First-principles data

1. K adatom on freestanding 1T-PtSe2 (monolayer) with an isolated Pt vacancy: rev-vdW-DF2 on r2SCAN+rVV10 geometries (remark: the same calculation in r2SCAN+rVV10 missed its lab check) energy relative to an adatom on the pristine sheet at the transition state for passing through 0.57 eV
2. one Cl atom on suspended monolayer graphene with a mono-H-terminated V6 vacancy (6 terminated rim atoms): r2SCAN+rVV10 (remark: r2SCAN+rVV10 missed the one such barrier measured) transition-state energy for passing through, relative to an adatom on the pristine sheet 0.89 eV